formula & system & functional & remark & σ$_{peak}$ (O K-edge absorption, 1st of 2 peaks) [Mb] & absolute height of the 2nd of 2 peaks in the oxygen K-edge absorption spectrum [Mb] \\
\hline
a-InGaZnO$_{4}$ (low density, 5.24 g/cc) & mean spectrum of 8 random O atoms, defect-free, quenched sample 3, 1 eV broadening, energy scale calibrated to ZnO's measured peak & LAK with a full core hole on r2SCAN geometries & not checked against measurements; a learned potential made the glass & 0.88 & 0.87 \\
non-crystalline In–Ga–Zn oxide with [In]:[Ga]:[Zn] = 5:1:3 & O atom (of a hydroxyl; neighbours In at 2.18 Å (which has 6 O), In at 2.19 Å (6 O), In at 2.27 Å (5 O); H at 0.984 Å; 0.98 Å from the defect) at interstitial H (charge +1; as a hydroxyl; nearest metals In at 2.3 Å, In at 2.5 Å, In at 2.6 Å, Ga at 2.6 Å and In at 3.2 Å), 1 eV broadening, energy scale calibrated to ZnO's measured peak & LAK with a full core hole on r2SCAN geometries & not checked against measurements; a learned potential made the glass & 1.54 & 0.94 \\